reaction Ru(cymene)(chd)* → Ru(chd)* + cymene* on Ru(10-15) precovered with 5.9 CO per nm², 1.69 nm² cell, chd: 1,3-cyclohexadiene, cymene: p-cymene by harmonic transition-state theory on rev-vdW-DF2 (remark: this method missed its lab check on clean surfaces' barriers; the barrier may be too high, as the path starts above the reactants' lowest state; any barrier to entering the layer is left out; only an estimate, as no saddle converged; may be too fast, as any rise to the separated fragments isn't counted) -> log₁₀ of the reaction probability per gas-surface collision at 300 °C, without blocking by the layer 0.0
TiSi2(111) surface reaction SiH3N(CH3)2* → SiH2N(CH3)2* + H* (C54 structure, Si-terminated slab, 8.8 at./nm² of preadsorbed Br), 1.36 nm² cell by harmonic transition-state theory on optB88-vdW//rev-vdW-DF2 (remark: the same calculation in rev-vdW-DF2 missed its lab check on clean surfaces' barriers; the layer has a lower arrangement that the search missed; the surface itself rearranges; the search may have missed a lower arrangement of the layer; may include a further rebuilding of the surface; the layer is metastable; may be too fast, as any rise to the separated fragments isn't counted) -> log₁₀ of the reaction probability per gas-surface collision at 300 °C, without blocking by the layer -12.5
reaction HCl* → Cl* + H* on Ni-terminated δ-Ni2Si(100) (axes b < a < c) precovered with 5.7 Cl per nm², 1.05 nm² cell by harmonic transition-state theory on RPBE//rev-vdW-DF2 (remark: any barrier to entering the layer is left out) -> log₁₀ of the reaction probability per gas-surface collision at 300 °C, without blocking by the layer -2.6
RhCl(CO)2(ads) → RhCl(CO)(ads) + CO(ads) on O-covered Rh(211), initial O coverage 7.5 atoms nm⁻², 1.07 nm² cell by harmonic transition-state theory on RPBE//rev-vdW-DF2 (remark: the barrier may be too high, as the path starts above the reactants' lowest state; the layer rearranges into a higher form than its reference, and a lower one may exist; may be too fast, as any rise to the separated fragments isn't counted) -> log₁₀ of the reaction probability per gas-surface collision at 300 °C, without blocking by the layer -2.3